Computed values

Calculations on trigonal BaGaPO [P3m1] with r2SCAN yield an O quadrupolar coupling constant CQ (absolute value) of 4.41 MHz and a highest nuclear quadrupole resonance frequency of oxygen of 1.32 MHz.

Calculations on tetragonal K2IF [P4/nmm] with r²SCAN+rVV10 yield an electron eff. mass (ab plane) of 0.38 m_0 and an electron effective mass along the c axis of 0.48 m_0.